[PBEsol] Al at the Σ9 (221)[1-10] symmetric tilt boundary in face-centred cubic Ir, boundary loaded with 1.13 solute atoms per nm² (remark: the same calculation in r2SCAN missed its lab check): segregation energy at the most favorable segregation site, referenced to the lowest-energy bulk Ir site (negative means segregation is favorable) = -0.13 eV